clean Cu(100), tricarbonyl(trimethylenemethane)ruthenium adsorbed on a full inhibitor layer of butanethiol (bound by BuSH → C4H9S* + ½ H2; 5.9 per nm²), supercell area 1.01 nm², p_gas = 10 Pa by transition-state theory on r2SCAN+rVV10 (remark: not checked against measurements; with estimated vibrations) -> log10 of the equilibrium fractional coverage by the intact molecule, ignoring reactions (250 °C) -10.9
clean W(110), tris(tert-butoxy)(hydroxy)silane adsorbed on a full inhibitor layer of aniline (bound by aniline → C6H6N* + ½ H2; 2.7 per nm²), less one molecule per cell,, supercell area 1.48 nm², p_gas = 10 Pa by transition-state theory on r2SCAN+rVV10 (remark: not checked against measurements; with estimated vibrations) -> log10 of the equilibrium fractional coverage by the intact molecule, ignoring reactions (250 °C) -1.5
a-Al₂O₃ slab with 7.2 surface OH per nm², MoCl5 adsorbed on a full inhibitor layer of octylphosphonic acid (bound by OctPO3H2 → OctPO3H2*; 4.5 per nm²), less one molecule per cell,, supercell area 1.11 nm², p_gas = 10 Pa by transition-state theory on r2SCAN+rVV10 (remark: not checked against measurements; one patch of a glass that a learned potential made; the reference layer relaxed to a lower form; the slab has a lower form; with estimated vibrations) -> log10 of the equilibrium fractional coverage by the intact molecule, ignoring reactions (400 °C) -5.6
clean (100)-oriented TiN surface, Mo(CO)6 adsorbed on a full inhibitor layer of pivalic acid (bound by tBuCOOH → C5H9O2* + ½ H2; 3.9 per nm²), supercell area 1.78 nm², p_gas = 10 Pa by transition-state theory on optB88-vdW//r2SCAN+rVV10 (remark: not checked against measurements; its electronic state is in doubt; the reference layer relaxed to a lower form; with estimated vibrations) -> log10 of the equilibrium fractional coverage by the intact molecule, ignoring reactions (250 °C) -8.3